DFT results

crystal; space group; case; theory; remark; result
Si2GeS6; Fdd2, orthorhombic; -; DFT (PBEsol); -; "highest Γ-point phonon frequency of the simulation cell 593.0 cm^-1; ΔE_mix vs. Fdd2 GeS2 and Fdd2 SiS2 -5.225 meV per atom"
GeS2 (germanium disulfide); Ibam, orthorhombic; -; r2SCAN meta-GGA; doubtful: it relaxed to a cell whose proportions differ from the given one's by over 8%; highest Γ-point phonon frequency of the simulation cell 454.9 cm^-1
Li3RhO4; Cmmm, orthorhombic; +2% biaxial (010) strain at constant perpendicular cell length; HSE06 hybrid DFT; -; "highest Γ-point phonon frequency of the simulation cell 710.7 cm^-1; largest local magnetic moment (spin contribution) 0.992 Bohr magnetons; total energy per atom referenced to zero strain 4.806 meV per atom; average in-plane stress (tensile positive) 4.183 GPa"
BP (boron phosphide); P6_3/mmc, hexagonal; -; DFT-LDA; -; highest Γ-point phonon frequency of the simulation cell 972.9 cm^-1
Mg3Zn3S2Se2Te2; P1, triclinic; -; DFT (PBEsol); -; "highest Γ-point phonon frequency of the simulation cell 349.4 cm^-1; ΔE_mix vs. Cm Zn3SSeTe and Cm Mg3SSeTe 21.44 meV per atom; directional harmonic mean hole mass ⟨1/mh*⟩⁻¹ 0.592 mₑ"
In2Sn2BiSb; P-4m2, tetragonal; -; r2SCAN meta-GGA; doubtful: the cells may differ in a second way, such as a distortion that only some of them made, so their differences needn't come from the stated change; highest Γ-point phonon frequency of the simulation cell 106.0 cm^-1
SnPtS3Te; Pm, monoclinic; -; PET-OMat-S+D3(BJ) (machine-learned potential); doubtful: it relaxed to a cell whose proportions differ from the given one's by over 8%; highest Γ-point phonon frequency of the simulation cell 318.1 cm^-1
In2AlAsSb2; Imm2, orthorhombic; -; SevenNet-0+D3(BJ) (machine-learned potential); -; highest Γ-point phonon frequency of the simulation cell 304.0 cm^-1
Ag2HfBr4Cl2; C2/m; -; HSE06+D3; -; "highest Γ-point phonon frequency of the simulation cell 294.4 cm^-1; ΔE_mix vs. P-31m Ag2HfCl6 and P-31m Ag2HfBr6 -3.428 meV per atom"
YHfRu2; P4/mmm, tetragonal; -; MACE-MPA-0 (machine-learned potential); -; highest Γ-point phonon frequency of the simulation cell 187.0 cm^-1
Si3GeS4; Cm; -; DFT-LDA; -; "highest Γ-point phonon frequency of the simulation cell 578.9 cm^-1; ΔE_mix vs. Cmc21 SiS and Cmc21 GeS 2.652 meV per atom"
Ag3Al2GaO6; C2/m, monoclinic; -; r2SCAN meta-GGA; -; "highest Γ-point phonon frequency of the simulation cell 698.0 cm^-1; ΔE_mix vs. R-3m AgAlO2 and R-3m AgGaO2 4.311 meV per atom"
In3AlAs3P; Pmm2, orthorhombic; -; DFT (PBEsol); -; "highest Γ-point phonon frequency of the simulation cell 372.4 cm^-1; ΔE_mix vs. Pmm2 In3AlP4 and Pmm2 In3AlAs4 2.885 meV per atom"
Rb2NaLiBr4; P4mm, tetragonal; -; DFT-LDA; -; highest Γ-point phonon frequency of the simulation cell 363.5 cm^-1
Rb2Au2SeS; Amm2, orthorhombic; -; HSE06 hybrid DFT; -; highest Γ-point phonon frequency of the simulation cell 334.4 cm^-1
FrCs2I3Cl6; C2/m; -; r2SCAN meta-GGA; -; "highest Γ-point phonon frequency of the simulation cell 262.0 cm^-1; ΔE_mix vs. R-3m FrICl2 and R-3m CsICl2 0.222 meV per atom"
Ni4Al3In5; P-43m; -; HISS; -; "highest Γ-point phonon frequency of the simulation cell 250.1 cm^-1; ΔE_mix vs. Fm-3m NiIn2 and Fm-3m NiAl2 57.97 meV per atom"
ScS2; C2/m, monoclinic; -; DFT (PBEsol); -; highest Γ-point phonon frequency of the simulation cell 515.6 cm^-1
CaAuAs; Cmcm, orthorhombic; -; optPBE-vdW; -; highest Γ-point phonon frequency of the simulation cell 209.8 cm^-1
SbVO4; C2, monoclinic; -; DFT (PBEsol); -; highest Γ-point phonon frequency of the simulation cell 873.1 cm^-1
SrZrO3; P21/m; -; r2SCAN meta-GGA; -; highest Γ-point phonon frequency of the simulation cell 767.3 cm^-1
AlTaO4 (aluminum tantalate); I4_1md, tetragonal; -; MACE-MPA-0 (machine-learned potential); -; highest Γ-point phonon frequency of the simulation cell 844.7 cm^-1
Zn2TeS; Pmc2_1, orthorhombic; -; r2SCAN meta-GGA; -; "highest Γ-point phonon frequency of the simulation cell 300.0 cm^-1; ΔE_mix vs. P63mc ZnS and P63mc ZnTe 46.55 meV per atom"
Ba2AlInO5; Fmm2, orthorhombic; -; SevenNet-l3i5 (machine-learned potential); -; highest Γ-point phonon frequency of the simulation cell 761.0 cm^-1
BaAgBiS3; P21/m; -; HSE06 hybrid DFT; -; highest Γ-point phonon frequency of the simulation cell 263.1 cm^-1
BaYAgS2Te; Cmcm, orthorhombic; -; DFT (PBEsol); -; highest Γ-point phonon frequency of the simulation cell 262.9 cm^-1
Ag2In2SeSTe2; C2, monoclinic; -; HSE06 hybrid DFT; -; "highest Γ-point phonon frequency of the simulation cell 290.8 cm^-1; ΔE_mix vs. I212121 AgInSeTe and I212121 AgInSTe -0.368 meV per atom"
W2Se3Te; Cm, monoclinic; -; r2SCAN+D3(BJ); -; highest Γ-point phonon frequency of the simulation cell 294.9 cm^-1
Pt2SeS3; P-3m1, trigonal; -; rVV10; -; "highest Γ-point phonon frequency of the simulation cell 318.2 cm^-1; ΔE_mix vs. P-3m1 PtS2 and P-3m1 PtSe2 3.488 meV per atom"
Pb2SiC3; P3m1, trigonal; -; PET-MAD-S 1.6 (machine-learned potential); -; highest Γ-point phonon frequency of the simulation cell 900.6 cm^-1
CsGeF3; P2_1/m, monoclinic; -; r2SCAN meta-GGA; -; highest Γ-point phonon frequency of the simulation cell 563.9 cm^-1
SiC (silicon carbide); C2/m, monoclinic; -; PET-MAD-S 1.6 (machine-learned potential); -; highest Γ-point phonon frequency of the simulation cell 924.3 cm^-1